Computed values

In5Ga3Te2Se4S2 (Pm); SG4 (remark: doubtful: it includes the strain energy of another functional's geometry); formation energy: -0.40 eV per atom
AgIn2Sn2 (I4mm); r2SCAN; formation energy: 0.10 eV per atom
CrMn4Nb5 (P4/mmm); PET-OMat-S (machine-learned potential); formation energy: -0.10 eV per atom
CuNiRhTa (I-4m2); LDA (remark: doubtful: it includes the strain energy of another functional's geometry); formation energy: -0.35 eV per atom